Simulation summary

* Hg4CdSe2Te3 [Imm2, #44]: r²SCAN+SOC (remark: doubtful: it includes the strain energy of another functional's geometry) enthalpy of formation -0.32 eV/atom
* Ta2SnVS8 [Pmm2, #25]: HSE06+D3(BJ) enthalpy of formation -0.92 eV/atom
* Ca3Cd2 [P-3m1, #164]: r²SCAN+SOC enthalpy of formation -0.25 eV/atom
* post-perovskite CaRuO3: revTPSS (remark: doubtful: it includes the strain energy of another functional's geometry) enthalpy of formation -1.79 eV/atom
* Ta4SiC2As [P-6m2, #187]: PET-OMat-S (machine-learned potential) enthalpy of formation -0.55 eV/atom
* KNaI2Cl4 [P-1]: DFT-r2SCAN enthalpy of formation -1.24 eV/atom
* ordered Sn0.125Ge0.75Si0.125 [P3m1, #156]: optB88-vdW enthalpy of formation 0.07 eV/atom
* Ga3AlN2P2 [P3m1, #156]: MS-PBEl (remark: doubtful: it includes the strain energy of another functional's geometry) enthalpy of formation -0.24 eV/atom
* KRbLaBiSe4 [P2/m, #10]: r²SCAN+D3(BJ)-ATM enthalpy of formation -1.51 eV/atom
* MoRh3Al2 [P4/mmm]: DFT-PBEsol enthalpy of formation -0.76 eV/atom
* InGa4As2Sb3 [R3m, #160]: DFT-PBEsol enthalpy of formation -0.16 eV/atom
* KN3 [R-3m]: MS2 (remark: doubtful: it includes the strain energy of another functional's geometry) enthalpy of formation -0.05 eV/atom; vs experimental value: KN3 (I4/mcm): formation enthalpy -0.33 kcal/mol
* Ti3Pd [Cmcm]: r²SCAN+SOC enthalpy of formation -0.28 eV/atom
* Co2Ni2GeTi [P4mm, #99]: DFT (LDA) (remark: doubtful: it includes the strain energy of another functional's geometry) enthalpy of formation -0.20 eV/atom
* ordered W0.5Mo0.5Ge2 [C2/m, #12]: WC (remark: doubtful: it includes the strain energy of another functional's geometry) enthalpy of formation -0.13 eV/atom
* ordered In0.5Ga0.5N [I-42d, #122]: PET-MAD-S 1.6+D3(BJ) (machine-learned potential) enthalpy of formation -0.42 eV/atom